First-principles data

AuMgPd$_{2}$ in P4/mmm, tetragonal by r2SCAN → magnitude of the Pd quadrupole coupling constant 91.7 MHz, highest Pd NQR frequency 26.9 MHz